DFT results

| Compound | Symmetry | Functional | Result |
|---|---|---|---|
| α-MnSe | Fm-3m, no. 225 | r2SCAN meta-GGA | Mn 3d PDOS per atom integrated over occupied states 5.3; mean energy of the filled manganese 3d states measured from the valence band edge -3.13 eV; Se 4p PDOS per atom integrated over occupied states 5.1; mean energy of the filled selenium 4p states measured from the valence band edge -3.24 eV |
| Cr6Rh5Pt | Immm | r2SCAN meta-GGA | Cr 3d PDOS per atom integrated over occupied states 4.9; mean energy of the filled chromium 3d states measured from the Fermi level -1.94 eV; Rh 4d PDOS per atom integrated over occupied states 8.3; mean energy of the filled rhodium 4d states measured from the Fermi level -2.79 eV; Pt 5d PDOS per atom integrated over occupied states 8.9; mean energy of the filled platinum 5d states measured from the Fermi level -3.97 eV |
| PtAsP | P2_1/c, no. 14 | r2SCAN meta-GGA | P 3p PDOS per atom integrated over occupied states 3.5; mean energy of the filled phosphorus 3p states measured from the Fermi level -4.61 eV |
| FeCoNi3 | Cmcm, no. 63 | r2SCAN meta-GGA | Fe 3d PDOS per atom integrated over occupied states 6.6; mean energy of the filled iron 3d states measured from the Fermi level -3.42 eV; Co 3d PDOS per atom integrated over occupied states 7.7; mean energy of the filled cobalt 3d states measured from the Fermi level -2.87 eV; Ni 3d PDOS per atom integrated over occupied states 8.8; mean energy of the filled nickel 3d states measured from the Fermi level -2.39 eV |
| BaZn2In2 | P4/nmm, no. 129 | r2SCAN meta-GGA | Ba 5p PDOS per atom integrated over occupied states 6.0; mean energy of the filled barium 5p states measured from the Fermi level -13.59 eV; Zn 3d PDOS per atom integrated over occupied states 10; mean energy of the filled zinc 3d states measured from the Fermi level -7.33 eV; In 5s PDOS per atom integrated over occupied states 1.5; mean energy of the filled indium 5s states measured from the Fermi level -5.35 eV |
| La6PtP2S3 | C2/m, no. 12 | r2SCAN+rVV10 | La 5d PDOS per atom integrated over occupied states 2.0; La 4f PDOS per atom integrated over occupied states 0.2; mean energy of the filled lanthanum 4f states measured from the Fermi level -2.65 eV; Pt 5d PDOS per atom integrated over occupied states 8.9; mean energy of the filled platinum 5d states measured from the Fermi level -3.62 eV; P 3p PDOS per atom integrated over occupied states 3.8 |
| GdTlPo2 | R-3m | r2SCAN+rVV10 | Gd 5d PDOS per atom integrated over occupied states 1.8; mean energy of the filled gadolinium 5d states measured from the valence band edge -2.79 eV; Gd 4f PDOS per atom integrated over occupied states 7.1; mean energy of the filled gadolinium 4f states measured from the valence band edge -6.14 eV; Tl 6s PDOS per atom integrated over occupied states 1.9; mean energy of the filled thallium 6s states measured from the valence band edge -5.59 eV |
| LaPt2B2C | I4/mmm, no. 139 | r2SCAN meta-GGA | La 5d PDOS per atom integrated over occupied states 1.9; mean energy of the filled lanthanum 5d states measured from the Fermi level -3.79 eV; La 4f PDOS per atom integrated over occupied states 0.2; mean energy of the filled lanthanum 4f states measured from the Fermi level -2.54 eV; Pt 5d PDOS per atom integrated over occupied states 8.7; mean energy of the filled platinum 5d states measured from the Fermi level -4.50 eV |
| AlCr3VTe8 | R3m, no. 160 | r2SCAN+rVV10 | Al 3p PDOS per atom integrated over occupied states 1.8; Cr 3d PDOS per atom integrated over occupied states 4.9; mean energy of the filled chromium 3d states measured from the Fermi level -2.33 eV; V 3d PDOS per atom integrated over occupied states 3.8; mean energy of the filled vanadium 3d states measured from the Fermi level -1.65 eV; Te 5s PDOS per atom integrated over occupied states 1.8 |
| Cs3Ga2F9 | P6_3/mmc, no. 194 | r2SCAN meta-GGA | Cs 5p PDOS per atom integrated over occupied states 5.9; mean energy of the filled cesium 5p states measured from the valence band edge -3.96 eV; Ga 4s PDOS per atom integrated over occupied states 0.4; mean energy of the filled gallium 4s states measured from the valence band edge -4.43 eV; Ga 4p PDOS per atom integrated over occupied states 0.6; mean energy of the filled gallium 4p states measured from the valence band edge -2.63 eV |
| Ba4Ca3Mg | P4/mmm, no. 123 | r2SCAN meta-GGA | Ba 5p PDOS per atom integrated over occupied states 6.0; mean energy of the filled barium 5p states measured from the Fermi level -14.47 eV |
| Ni3Pt | Imm2, no. 44 | r2SCAN meta-GGA | Ni 3d PDOS per atom integrated over occupied states 8.8; mean energy of the filled nickel 3d states measured from the Fermi level -2.16 eV; Pt 5d PDOS per atom integrated over occupied states 9.0; mean energy of the filled platinum 5d states measured from the Fermi level -4.17 eV |
| NiPd14Ga | Amm2 | r2SCAN meta-GGA | Ni 3d PDOS per atom integrated over occupied states 8.6; mean energy of the filled nickel 3d states measured from the Fermi level -2.30 eV; Pd 4d PDOS per atom integrated over occupied states 9.3; mean energy of the filled palladium 4d states measured from the Fermi level -2.59 eV; Ga 4s PDOS per atom integrated over occupied states 1.2; mean energy of the filled gallium 4s states measured from the Fermi level -7.11 eV |
| Ba3SeF3 | R-3, no. 148 | r2SCAN+rVV10 | Ba 5p PDOS per atom integrated over occupied states 6.0; mean energy of the filled barium 5p states measured from the valence band edge -14.55 eV; Se 4p PDOS per atom integrated over occupied states 5.4; mean energy of the filled selenium 4p states measured from the valence band edge -3.47 eV; F 2p PDOS per atom integrated over occupied states 5.7; mean energy of the filled fluorine 2p states measured from the valence band edge -7.07 eV |
| Cs2KUBr6 | Fm-3m, no. 225 | r2SCAN+U | Cs 5p PDOS per atom integrated over occupied states 6.0; mean energy of the filled cesium 5p states measured from the valence band edge -9.50 eV; K 3p PDOS per atom integrated over occupied states 6.0; mean energy of the filled potassium 3p states measured from the valence band edge -14.01 eV; U 6d PDOS per atom integrated over occupied states 1.8; U 5f PDOS per atom integrated over occupied states 3.2 |
| La3NiIn11 | P4/mmm, no. 123 | r2SCAN meta-GGA | La 5d PDOS per atom integrated over occupied states 2.5; mean energy of the filled lanthanum 5d states measured from the Fermi level -2.21 eV; La 4f PDOS per atom integrated over occupied states 0.1; mean energy of the filled lanthanum 4f states measured from the Fermi level -1.20 eV; Ni 3d PDOS per atom integrated over occupied states 8.9; mean energy of the filled nickel 3d states measured from the Fermi level -1.84 eV |